Computed values

crystal & symmetry & theory & remark & B$_{0}$ [GPa] \\
\hline
orthorhombic ordered Sr$_{0.5}$Ca$_{0.5}$N$_{6}$ & F222, orthorhombic & GGA-PBEsol & - & 45 \\
trigonal Cd$_{5}$Mg$_{3}$S$_{5}$Te$_{3}$ & P3m1, trigonal & GGA-PBEsol & - & 49 \\
orthorhombic SnHgAg$_{2}$S$_{2}$Se$_{2}$ & Fmm2, orthorhombic & BEEF-vdW & - & 40 \\
trigonal Cd$_{2}$MgS$_{2}$Te & P3m1, trigonal & SevenNet-l3i5 (machine-learned potential) & - & 45 \\
tetragonal Cs$_{2}$SCl$_{4}$Br$_{2}$ & I4/mmm, tetragonal & GGA-PBEsol & - & 12 \\
trigonal Co$_{2}$SnSi$_{2}$ (cobalt tin silicide) & P$\bar{3}$m1, trigonal & GGA-PBEsol & - & 161 \\
rhombohedral LaSc$_{2}$N (lanthanum scandium nitride) & R$\bar{3}$m, rhombohedral & HSE & - & 66 \\
orthorhombic H$_{5}$NBr$_{2}$ & Imm2, orthorhombic & rVV10 & - & 15 \\
rhombohedral ordered Cd$_{0.4}$Hg$_{0.6}$Te & R3m, rhombohedral & PET-MAD-S 1.6+D3(BJ) (machine-learned potential) & - & 41 \\
Hf4GeC3 & Pm-3m & DFT-LDA & - & 216 \\
monoclinic In$_{2}$Te$_{2}$BrI & Cm, monoclinic & rVV10 & - & 15 \\
trigonal Li$_{2}$BaCaSb$_{2}$ (lithium barium calcium antimonide) & P$\bar{3}$m1, trigonal & PET-OMat-S (machine-learned potential) & - & 33 \\
tetragonal RbKCa$_{2}$Sb$_{2}$ (rubidium potassium calcium antimonide) & P4mm, tetragonal & PET-OMat-S (machine-learned potential) & - & 18 \\
monoclinic VWSiGe$_{3}$ & Cm, monoclinic & GGA-PBEsol & - & 178 \\
orthorhombic HfPSe & Immm, orthorhombic & PET-OMat-S (machine-learned potential) & - & 105 \\
rhombohedral YAlH$_{6}$ (yttrium aluminum hydride) & R$\bar{3}$m, rhombohedral & PET-MAD-S 1.6 (machine-learned potential) & - & 60 \\
tetragonal Li$_{2}$AlInSe$_{4}$ (lithium aluminum indium selenide) & I$\bar{4}$, tetragonal & PET-OMAD-S (machine-learned potential) & - & 35 \\
cubic TiRhAs (titanium rhodium arsenide) & F$\bar{4}$3m, cubic & DFT-LDA & - & 184 \\
monoclinic CrFeB$_{8}$ (chromium iron boride) & P2/m, monoclinic & GGA-PBEsol & - & 288 \\
trigonal LiInS$_{2}$ (lithium indium sulfide) & P3m1, trigonal & GGA-PBEsol & - & 52 \\
BaCaAuAg & F-43m & GGA-PBEsol & - & 40 \\
orthorhombic Ta-Nb-Mo-Pt compound Ta$_{3}$NbMo$_{3}$Pt & Pmmm, orthorhombic & GGA-PBEsol & - & 248 \\
orthorhombic Ba$_{2}$Cu$_{3}$P (barium copper phosphide) & Pmm2, orthorhombic & GGA-PBEsol & - & 54 \\
tetragonal AlRu$_{2}$B$_{2}$ (aluminum ruthenium boride) & P4/mbm, tetragonal & MACE-MPA-0 (machine-learned potential) & doubtful: it relaxed to a cell whose proportions differ from the given one's by over 8% & 348 \\